We ran r2SCAN on Fe8TaTi7 [Pm-3m] and found that its theoretical band gap is 0.00 eV.
We ran HSE06 on MnSrN [Cmcm] and found that its theoretical band gap is 0.00 eV.
We ran r2SCAN+rVV10 on Cd4AlPTe4 [P21] and found that its theoretical band gap is 1.01 eV.
When InMnYO5 [Pnma] is calculated with r2SCAN+U, the theoretical band gap is 2.13 eV.